DFT results

Rb5GaBr6 [C2/m] by r2SCAN+rVV10 shifted to the HSE06 gap → photon energy hν at the 1 per micron onset of direct absorption 4.82 eV, calculated onset energy in excess of the band gap E_g 0.01 eV, photon energy hν at the 10 per micron onset of direct absorption 4.97 eV, 589 nm absorption coefficient due to k-conserving transitions 0.00 per μm, maximum theoretical PV efficiency for a 0.5-micrometer-thick absorber (direct absorption only) 0.0 %
C2CrNb4S4 [P2/m, monoclinic] by r2SCAN meta-GGA → number of 3d electrons per chromium atom in filled states 4.8, normalized first moment of the occupied Cr 3d projected density of states about E_F -3.03 eV, number of 4d electrons per niobium atom in filled states 4.0, number of 2p electrons per carbon atom in filled states 3.2, normalized first moment of the occupied C 2p projected density of states about E_F -4.72 eV, number of 3p electrons per sulfur atom in filled states 4.6
NSbSnY4 [Cmcm, orthorhombic] by r2SCAN+rVV10 → resistivity–mean free path product along the worst axis 36.5 ×10⁻¹⁶ Ω m², charge-current spin polarization P_j 33 %
B6Mg2Nb [P6/mmm, hexagonal] by r2SCAN meta-GGA → V/N 9.3 Å³ per atom
Ni2SnY2 [Immm, orthorhombic] by r2SCAN meta-GGA → plasma frequency 3.61 eV, square root of the mean-square Fermi velocity 3.88 ×10⁵ m/s, λ × ρ_0 15.9 ×10⁻¹⁶ Ω m², minimum unscreened plasma frequency 2.91 eV, ω_p,max 4.04 eV, product of bulk resistivity and mean free path (ρ_0λ) along the optimal axis 13.8 ×10⁻¹⁶ Ω m²
BaNi4As2 [R-3m] by r2SCAN meta-GGA → spectral width of the hyperbolic regime 0.00 eV, avg. Im ε_inter for λ from 800 to 2500 nm 29
Cu3Ni2Pt4 [C2/m, monoclinic] by r2SCAN meta-GGA → resistivity–mean free path product along the worst axis 15.4 ×10⁻¹⁶ Ω m², charge-current spin polarization P_j 56 %
CuP2U [I4/mmm, tetragonal] by r2SCAN meta-GGA → plasma frequency 3.18 eV, square root of the mean-square Fermi velocity 3.17 ×10⁵ m/s, λ × ρ_0 23.7 ×10⁻¹⁶ Ω m², minimum unscreened plasma frequency 1.27 eV, ω_p,max 3.79 eV, product of bulk resistivity and mean free path (ρ_0λ) along the optimal axis 18.3 ×10⁻¹⁶ Ω m²
Pt4Ag [Immm] by r2SCAN meta-GGA → color coordinate L* 88, CIELAB a* 0.00, CIELAB yellow-blue coordinate b* 5, C* (CIELAB color) 5
AlBa4Sn3 [Pmm2, orthorhombic] by r2SCAN meta-GGA → Al–Sn nearest-neighbor distance 2.87 angstrom, nearest-neighbour spacing d(Sn–Sn) 2.96 angstrom, Ba–Sn nearest-neighbor distance 3.63 angstrom, Ba–Al nearest-neighbor distance 3.66 angstrom
BaAl(BO3)F2 [P-62c] by r2SCAN meta-GGA → number of 5p electrons per barium atom in filled states 5.9, occupied Ba 5p band center relative to the valence band maximum -9.63 eV, number of 3p electrons per aluminum atom in filled states 0.6, occupied Al 3p band center relative to the valence band maximum -3.99 eV, number of 2p electrons per boron atom in filled states 1.1, occupied B 2p band center relative to the valence band maximum -3.75 eV
AuCa2Sr2 [C2/m, monoclinic] by r2SCAN meta-GGA → electric field gradient V_zz at Sr -3.82 ×10²¹ V/m², electric field gradient asymmetry η at the strontium nucleus 0.52, abs(C_Q) for Sr 28.2 MHz, highest-frequency Sr NQR line 4.59 MHz